First-principles data

dimerized Si(100) (2×1) fully covered by OH/H pairs, one per dimer, with the OH groups in line along one side of the row, surface Si atom (bonded to O and 2 Si, and to O of the adsorbate; 1.5 Å below the adsorbate-free surface's top heavy atom) beside reacted COS (inserted into a surface Si-Si bond), at a coverage of 0.85/nm²
functional: PBEsol ΔSCF on r2SCAN+rVV10 geometries
remark: its lab check passed, but had no case like this; the surface is metastable, as it has a lower form; other products may be lower
BE(Si 2p3/2) relative to E_vac of the surface prior to adsorption (single-line experimental calibration): 105.36 eV
binding energy offset of the silicon 2p3/2 photoemission peak from the substrate's own peak: 1.65 eV